Calculated properties

r2SCAN meta-GGA gives the radium strontium titanium oxide Ra<sub>2</sub>SrTi<sub>3</sub>O<sub>9</sub> in Cmm2, No. 35 an energy spacing of the two uppermost valence bands of 0.24 eV.

r2SCAN+rVV10 gives the silver zinc aluminum telluride AgZn<sub>2</sub>AlTe<sub>4</sub> in I-42m, No. 121 an energy spacing of the two uppermost valence bands of 0.00 eV.

r2SCAN+rVV10 predicts that the strontium bismuth aluminum selenide Sr<sub>2</sub>BiAlSe<sub>5</sub> in Cmc2<sub>1</sub>, No. 36 has an energy spacing of the two uppermost valence bands of 0.13 eV.

r2SCAN meta-GGA gives GeO2 in C2 an energy spacing of the two uppermost valence bands of 0.02 eV.

r2SCAN meta-GGA gives ErP3O9 in Cc an energy spacing of the two uppermost valence bands of 0.00 eV.

r2SCAN+rVV10 predicts that C<sub>14</sub>H<sub>12</sub>N<sub>2</sub>O in P-1, No. 2 has an energy spacing of the two uppermost valence bands of 0.27 eV.

r2SCAN meta-GGA gives CsC10 in Im-3 an energy spacing of the two uppermost valence bands of 0.00 eV.

r2SCAN meta-GGA predicts that Ca<sub>6</sub>Pb<sub>2</sub>NF in Fm-3m, No. 225 has an energy spacing of the two uppermost valence bands of 0.00 eV.